vdW-DF3-opt2 run on ordered Cd0.6Hg0.4Se [R3m], under biaxial strain of +1% in the (10-10) plane finished: wavenumber of the lowest-lying optical phonon at the Brillouin zone centre (negative if imaginary) = 16.75 cm⁻¹
DFT-LDA run on Ti-Ag-Au compound Ti2AgAu5 [Cmmm] (remark: doubtful: it includes the strain energy of another functional's geometry) finished: mixing energy relative to TiAu3 and TiAg3 in the I4/mmm structure = -32.73 meV atom⁻¹
PET-OMat-S (machine-learned potential) run on silver lanthanum indium silicide (Ag2LaInSi) [I4mm] (remark: without LO-TO splitting) finished: ω_max(Γ) = 286 cm⁻¹
optB88-vdW run on Si3GeS6Se2 [P1] finished: electron effective mass m* = 0.85 m_0